[PBEsol on r2SCAN+rVV10 geometries] wurtzite ZnO(0001) sandwiched between short-circuited Mo-terminated MoN(0001) electrodes, 8 cation planes thick, NiAs-type MoN strained to fit the film, single domain (remark: the same calculation in r2SCAN+rVV10 missed its lab check; an interface reacted; a band edge is near the Fermi level in r2SCAN+rVV10, so carriers may spill into the film; includes any change in the interface's bonding): change in electron Schottky barrier height on polarization reversal (P away from minus toward the electrode) = 0.26 eV
[PBEsol on r2SCAN+rVV10 geometries] (0001)-oriented wurtzite Al₀.₇₅Y₀.₂₅N between short-circuited carbon-terminated TaC(111) electrodes, 8 cation planes in the film, cation-ordered with zigzag chains of the minority species, lattice mismatch taken up by straining the rock-salt TaC, sharp-interface monodomain model (remark: the same calculation in r2SCAN+rVV10 missed its lab check; the electrode is strained by up to 6.2%; includes any change in the interface's bonding): change in electron Schottky barrier height on polarization reversal (P away from minus toward the electrode) = -0.83 eV
[PBEsol on r2SCAN+rVV10 geometries] polar Pca2_1 HfO₂(001) slab between the (110) faces of two molybdenum electrodes shorted together, 8 cation planes thick, bcc Mo strained to fit the film, abrupt single-domain model, polarization counted from cubic fluorite, with 1/2 O added and 1/2 H added for each outermost cation at its top interface, at the bottom electrode (remark: the same calculation in r2SCAN+rVV10 missed its lab check; includes any change in the interface's bonding): change in electron Schottky barrier height on polarization reversal (P away from minus toward the electrode) = -0.49 eV
[LDA on r2SCAN+rVV10 geometries] polar Pca2_1 Hf₀.₅Zr₀.₅O₂(001) slab between the Ti faces of two TiN(111) electrodes shorted together, 8 cation planes thick, ordered alloy, at +1% biaxial strain, rock-salt TiN strained to fit the film, abrupt single-domain model, polarization counted from cubic fluorite (remark: the same calculation in r2SCAN+rVV10 missed its lab check; includes any change in the interface's bonding): change in electron Schottky barrier height on polarization reversal (P away from minus toward the electrode) = 0.04 eV
[spin-polarized r2SCAN+rVV10 on geometries relaxed without spin] polar Pca2_1 Hf₀.₅Zr₀.₅O₂(001) slab between the (110) faces of two tungsten electrodes shorted together, 8 cation planes thick, ordered alloy, bcc W strained to fit the film, abrupt single-domain model, polarization counted from cubic fluorite, with Mo in place of all the outermost cations and 1 O added for each outermost cation at its top interface, at the top electrode (remark: the same calculation in r2SCAN+rVV10 missed its lab check; sensitive to spin; includes any change in the interface's bonding): change in electron Schottky barrier height on polarization reversal (P away from minus toward the electrode) = 0.28 eV
[r2SCAN+rVV10] shorted MIM capacitor with a wurtzite Al₀.₆₇Sc₀.₃₃N(0001) dielectric and Mo(110) electrodes, 8 cation planes thick, ordered alloy with zigzag chains of the rarer cation, bcc Mo strained to fit the film, abrupt single-domain model, with Al in place of the metal of the electrode's first plane at its top interface, at the top electrode (remark: this method missed its lab check; an electrode reconstructed; includes any change in the interface's bonding): change in electron Schottky barrier height on polarization reversal (P away from minus toward the electrode) = -0.65 eV, screening length λ_eff = -0.026 Å
[PBEsol with a finer k-mesh on r2SCAN+rVV10 geometries] polar Pca2_1 Hf₀.₅Zr₀.₅O₂(001) slab between the (110) faces of two molybdenum electrodes shorted together, 8 cation planes thick, ordered alloy, bcc Mo strained to fit the film, abrupt single-domain model, polarization counted from cubic fluorite, with Ru in place of the metal of the electrode's first plane at its top interface, at the bottom electrode (remark: the same calculation in r2SCAN+rVV10 missed its lab check; an electrode reconstructed; includes any change in the interface's bonding): change in electron Schottky barrier height on polarization reversal (P away from minus toward the electrode) = 0.18 eV
[PBEsol on r2SCAN+rVV10 geometries] (0001)-oriented wurtzite Al₀.₈₆Sc₀.₁₄N between short-circuited tantalum-terminated TaN(111) electrodes, 8 cation planes in the film, cation-ordered with zigzag chains of the minority species, lattice mismatch taken up by straining the rock-salt TaN, sharp-interface monodomain model (remark: the same calculation in r2SCAN+rVV10 missed its lab check; an electrode reconstructed; includes any change in the interface's bonding): change in electron Schottky barrier height on polarization reversal (P away from minus toward the electrode) = -0.17 eV
[PBEsol with a finer k-mesh on r2SCAN+rVV10 geometries] a shorted capacitor of polar (Pca21) Hf0.5Zr0.5O2 (001) on Ti-ended TiN(111) and under Al(111), 8 cation planes thick, ordered alloy, rock-salt TiN and fcc Al strained to fit the film, abrupt single-domain model, polarization counted from cubic fluorite, at the bottom electrode (remark: the same calculation in r2SCAN+rVV10 missed its lab check; the top electrode is strained by up to 6.9%; an electrode reconstructed; includes any change in the interface's bonding): change in electron Schottky barrier height on polarization reversal (P away from minus toward the electrode) = 0.56 eV
[LDA on r2SCAN+rVV10 geometries] a shorted capacitor of polar (Pca21) HfO2 (001) between N-ended HfN(111) electrodes, 8 cation planes thick, rock-salt HfN strained to fit the film, abrupt single-domain model, polarization counted from cubic fluorite (remark: the same calculation in r2SCAN+rVV10 missed its lab check; the electrode is strained by up to 5.8%; an electrode reconstructed; includes any change in the interface's bonding): change in electron Schottky barrier height on polarization reversal (P away from minus toward the electrode) = -0.29 eV
[spin-polarized r2SCAN+rVV10 on geometries relaxed without spin] shorted MIM capacitor with a wurtzite Al₀.₆₇Sc₀.₃₃N(0001) dielectric and Pt(111) electrodes, 8 cation planes thick, ordered alloy with zigzag chains of the rarer cation, fcc Pt strained to fit the film, abrupt single-domain model, with Ta in place of the metal of the electrode's first plane at its top interface, at the bottom electrode (remark: the same calculation in r2SCAN+rVV10 missed its lab check; an electrode reconstructed; includes any change in the interface's bonding): change in electron Schottky barrier height on polarization reversal (P away from minus toward the electrode) = -0.40 eV
[PBEsol with a finer k-mesh on r2SCAN+rVV10 geometries] (0001)-oriented wurtzite Ga₀.₆₇Sc₀.₃₃N between short-circuited ruthenium-terminated RuAl(001) electrodes, film of 8 cation planes, ordered alloy, rarer cation arranged in zigzag chains, RuAl in the CsCl structure strained in-plane to the film, one polarization domain (remark: the same calculation in r2SCAN+rVV10 missed its lab check; an interface reacted; includes any change in the interface's bonding): change in electron Schottky barrier height on polarization reversal (P away from minus toward the electrode) = 0.50 eV